DFT results

the reaction CH2OH* → CHOH* + H* on Si-terminated PtSi(011) (axes b < a < c); harmonic transition-state theory on RPBE//rev-vdW-DF2 (remark: the barrier may be too low, as DFT didn't follow the whole path); log10 of the forward rate coefficient in s⁻¹ at 200 °C: -1.5; log10 of the forward rate coefficient in s⁻¹ at 300 °C: 1.0; log10 of the forward rate coefficient in s⁻¹ at 400 °C: 2.7; log10 of the reverse rate constant in s⁻¹ at 300 °C, per site at unit coverages: 4.5
Li/Ta co-substituted wurtzite GaN with cation-site fractions of 8.33% Li and 8.33% Ta, zero stress, one Ga40Li4Ta4N48 special quasirandom structure (SQS); DFT-LDA (remark: not checked against measurements); a-axis length: 3.192 Å; lattice parameter c: 5.130 Å
In interstitial in a-Ru50Ta50, largest-void insertion with ionic relaxation, mean of the per-site values; r2SCAN meta-GGA (remark: not checked against measurements; a learned potential made the glass; some hops don't start from their lowest state); solution energy at the easiest hop's saddle against bulk In: 2.62 eV
ceria (CeO2) (space group Fm-3m), interstitial Cr; DD-RSH-CAM (remark: a lower state may be missing; less sure for a partly filled d or f shell; r2SCAN misplaces the host's 4f levels; this method missed its lab check); (+4/+3) transition level above the valence band: 1.30 eV; (+4/+3) transition level below the conduction band: 3.83 eV; (+3/+2) triple donor level above the valence band: 4.17 eV; (+3/+2) triple donor level below the conduction band: 0.96 eV